Calculated properties

With PBE0-D3(BJ), we obtain for the gas-phase reaction RhCl2 → RhCl + Cl an interatomic distance from rhodium to the chlorine atom of the leaving ligand in the reactant of 2.196 Å, a Σ(Wiberg-Mayer bond orders) to the leaving ligand of 0.85, a relaxed force constant of the dissociating bond of 240 N/m, a net Bader charge on the leaving group in the reactant of -0.45 e and an electronic bond dissociation energy without fragment relaxation of 327 kJ mol⁻¹.